First-principles data

LAK on r2SCAN geometries run on a-InGaZnO (In:Ga:Zn = 1:4:1), Ga atom (bonded to 4 O; 3.94 Å from the defect) at an O vacancy (charge 0; the missing O was bonded to 1 Ga and 2 Zn; nearest metals Zn at 1.5 Å, Ga at 1.7 Å, Zn at 1.9 Å, Ga at 3.2 Å and In at 3.6 Å) (remark: such values missed their lab check; a learned potential made the glass; includes a lasting rearrangement of the glass) finished: quadrupole coupling C_Q of ⁷¹Ga = 17.5 MHz
PBEsol on rescaled r2SCAN geometries run on tantalum arsenide (space group I41md), free-standing (001) slab, 0.59 nm thick,, 4 atomic layers thick, inequivalent surfaces, Ta-terminated top covered by an ordered hydrogen overlayer at 8.4 atoms nm⁻², T = 300 K, current ∥ the less conductive in-plane ⟨100⟩ axis (remark: not checked against measurements; functionals differ widely on its moments) finished: ballistic conductance per width = 3.12 G₀/nm, ballistic conductance per cross-sectional area = 0.415 ×10¹⁵ S/m², ratio to the bulk's ballistic conductance per area = 10.2, ratio to the bulk's conductivity (at the same constant relaxation time) = 4.62, share of the ballistic conductance in the better-conducting spin channel = 56 %, ratio to the clean film's ballistic conductance (along the same crystal direction) = 0.900